rev-vdW-DF2 gives a tetragonal BaPtGa(100) slab (P4/nmm) (11.6 Å film) a computed band gap of 0.00 eV.
r2SCAN+SOC predicts that a tetragonal Y4PtIn3(110) slab (P4/mmm) (12.5 Å film) has an electronic DOS in a window of about ±0.2 eV centered on the Fermi energy of 0.640 states/eV per atom.
vdW-DF2 predicts that a Ge atom occupying a Ga lattice site (site 3 of 4) in orthorhombic ordered GaAs0.5Sb0.5 (Pmn2_1) (1 in 16) (remark: doubtful: it includes the strain energy of another functional's geometry) has a substitution energy of 0.72 eV.
mBEEF predicts that hexagonal SrCaPd4In2 (P-6m2) has an electronic DOS in a window of about ±0.4 eV centered on the Fermi energy of 0.445 states/eV per atom.